PBEsol against the same structure relaxed again gives OsTe2 (Pa-3) (compare: structure) an energy in PBEsol above the lower structure in its try's report of -4 meV per atom.
PBEsol against the same structure relaxed again predicts that gamma-Si3N4 (Fd-3m) (compare: structure) has an energy in PBEsol above the lower structure in its try's report of 78 meV per atom.
PBEsol against the same structure relaxed again predicts that orthorhombic YPt (Cmcm) (compare: structure) has an energy in PBEsol above the lower structure in its try's report of 12 meV per atom.